{"compound": "Cu native-oxide surrogate, Cu2O(100) with 5.6 bridging OH per square nanometer", "system": "reaction MoCp2H2 → MoH(C5H5)2* + H* (MoCp2H2 = bis(cyclopentadienyl)dihydridomolybdenum), at a gas pressure of 10 Pa, in a 1.43 nm² simulation cell", "method": "transition-state theory on HSE06-D3(BJ)//r²SCAN+rVV10", "remark": "r2SCAN+rVV10 missed its lab check on sticking probabilities; a lower path may exist; the product can fall back, so it assumes a further step that takes 1 s", "base-10 logarithm of the per-site net rate in s⁻¹ at 150 °C, assuming no competing reactions": -13.1, "base-10 logarithm of the per-site net rate in s⁻¹ at 250 °C, assuming no competing reactions": -10.6, "base-10 logarithm of the per-site net rate in s⁻¹ at 350 °C, assuming no competing reactions": -9.1, "base-10 logarithm of the per-site net rate in s⁻¹ at 450 °C, assuming no competing reactions": -9.0}